We ran r²SCAN on the Sc-Ta-Pd compound Sc$_2$TaPd$_9$ (space group P4/mmm) and found that its calculated band gap with SOC is 0.00 eV.
When BaSr$_3$Mn$_4$O$_{12}$ (barium strontium manganese oxide) (space group P$\bar{6}$m2) is calculated with r2SCAN+U, the modulus of elasticity in shear is 79.1 GPa, the Young's modulus is 199 GPa, the Poisson's ratio σ is 0.26, the calculated density is 5.64 g/cc, the K is 136 GPa and the universal anisotropic index is 0.29.
When Ta$_2$WTe$_6$ (tantalum tungsten telluride) (space group C2/m) is calculated with HSE06, the calculated band-gap energy is 0.00 eV.
When Ba5As2OS (space group Cmc21) is calculated with HSE06, the calculated min. direct gap is 1.15 eV and the calculated band gap with SOC is 1.13 eV.
When LiScPu2O8 (space group Cmmm) is calculated with r²SCAN, the effective mass of electrons is 2.80 m_e.
When Cs1 O7 Sb1 Zn4 (space group P63mc) is calculated with r2SCAN shifted to the HSE06 gap, the static refractive index n(0) is 1.96, the electronic dielectric constant is 3.86, the 589 nm refractive index is 2.04, the Δn (long-wavelength limit) is 0.011, the birefringence at a wavelength of 589 nm is 0.014 and the ν$_d$ is 13.
We ran r²SCAN on Ca$_2$WO$_5$ (calcium tungsten oxide) (space group P2$_1$/c) and found that its C$_{44}$ is 47.6 GPa, its C$_{55}$ is 41.2 GPa, its C$_{66}$ is 63.2 GPa, its C$_{15}$ is -4.9 GPa, its C$_{25}$ is -10.4 GPa and its C$_{35}$ is -8.4 GPa.
When FeCo$_6$Ge (iron cobalt germanide) (space group P$\bar{6}$m2) is calculated with r²SCAN, the ε$_2$^inter(3 eV) is 14 and the ε$_2$^inter(5 eV) is 6.3.